Computed values

Formula & Space group & Case & Functional & Phonon frequency below which 50% of the heat is carried for a grain size of 100 nm [cm⁻¹] & Phonon frequency below which 90% of the heat is carried for a grain size of 100 nm [cm⁻¹] \\
\hline
orthorhombic distrontium silicide & Pnma, no. 62 & at 300 K & r2SCAN & 50 & 129 \\
nickel cobalt cyclotetraphosphate & C2/c, no. 15 & at 600 K & r²SCAN+U & 87 & 518 \\
Nd$_{3}$Au$_{3}$Sb$_{4}$ & I$\bar{4}$3d, no. 220 & at 600 K & r²SCAN+rVV10 & 33 & 73 \\
CuMg$_{14}$AlO$_{16}$ & Pmmm, no. 47 & at 300 K & r2SCAN & 203 & 432 \\
type-II clathrate silicon & - & at 300 K & r2SCAN & 121 & 236 \\
Ga$_{5}$As$_{3}$Se$_{3}$ & Pmm2, no. 25 & at 300 K & r²SCAN+rVV10 & 65 & 139 \\
AgGa$_{5}$Se$_{4}$S$_{4}$ & P$\bar{4}$2m, no. 111 & at 300 K & r2SCAN & 54 & 113 \\
calcium nitride hydride & Fd$\bar{3}$m, no. 227 & at 300 K & r2SCAN & 95 & 254 \\
YFeO4 & I41/amd & at 600 K & r²SCAN+U & 86 & 225 \\
ZnIn$_{2}$SnO$_{6}$ & R3, no. 146 & at 600 K & r2SCAN & 70 & 188 \\
MnInCrS4 & Imma & at 300 K & r2SCAN & 62 & 203 \\
zinc telluride & P6$_{4}$22, no. 181 & at 300 K & r²SCAN+rVV10 & 53 & 103 \\
Na$_{4}$CoTeO$_{6}$ & P2/c, no. 13 & at 300 K & r²SCAN+U & 71 & 225 \\
Ge$_{2}$P$_{2}$S$_{6}$ & P2$_{1}$/c, no. 14 & at 600 K & r2SCAN & 36 & 113 \\
rhodium sesquioxide & Pbcn, no. 60 & at 600 K & r2SCAN & 134 & 236 \\
Na$_{5}$Tm$_{4}$Si$_{4}$O$_{16}$F & I$\bar{4}$, no. 82 & at 300 K & r2SCAN & 56 & 226 \\
tavorite lithium iron hydroxyphosphate & - & at 300 K & r²SCAN+U & 95 & 198 \\
HfSnO$_{4}$ & I4$_{1}$md, no. 109 & at 600 K & r2SCAN & 105 & 266 \\
SrLaON & R3m, no. 160 & at 600 K & r2SCAN & 87 & 202 \\
ZnSnTeO$_{6}$ & P321, no. 150 & at 300 K & r2SCAN & 68 & 196 \\
Mn$_{2}$Co$_{21}$B$_{6}$ & Fm$\bar{3}$m, no. 225 & at 300 K & r2SCAN & 75 & 194 \\
BaCuScS3 & Cmcm & at 600 K & r2SCAN & 70 & 192 \\
MgBeS$_{2}$ & Cm, no. 8 & at 300 K & r2SCAN & 120 & 249 \\
Cu2ZnMnTe4 & I-42m & at 300 K & r²SCAN+rVV10 & 35 & 87 \\
SrGeOS$_{2}$ & P2$_{1}$2$_{1}$2$_{1}$, no. 19 & at 300 K & r2SCAN & 51 & 274 \\
silver metagermanate & P2$_{1}$2$_{1}$2$_{1}$, no. 19 & at 300 K & r2SCAN & 40 & 207 \\
lithium indium diphosphate & P2$_{1}$, no. 4 & at 300 K & r2SCAN & 57 & 178 \\
hafnium germanate & I4$_{1}$/amd, no. 141 & at 600 K & r2SCAN & 91 & 332 \\
BaSnV$_{2}$O$_{8}$ & P$\bar{3}$, no. 147 & at 300 K & r2SCAN & 93 & 359 \\
Sr$_{2}$CaBi$_{2}$ & P$\bar{3}$m1, no. 164 & at 300 K & r²SCAN+rVV10 & 38 & 126 \\
Ba$_{3}$Si$_{6}$O$_{9}$N$_{4}$ & P3, no. 143 & at 300 K & r2SCAN & 63 & 450 \\
SrGeV$_{2}$O$_{8}$ & C2/c, no. 15 & at 300 K & r2SCAN & 63 & 362 \\